compound & case & theory & remark & mean C–Ti bond distance between adsorbate and surface [angstrom] & mean Q$_{Bader}$ of a molecule's largest adsorbed fragment [e] & Δμ per cell vs. the uninhibited surface (positive for positive end outward) [e Å] \\
\hline
clean TiN(100) & full inhibitor layer of 1-hexene (bound by BuCHCH2 → C6H11* + ½ H2), 3.4 molecules per nm² in a 1.78 nm² surface cell & r²SCAN+rVV10 & its electronic state is in doubt; the full layer is unfavourable at 200 °C and 100 Pa; this layer may not form & 2.41 & -0.55 & -0.64 \\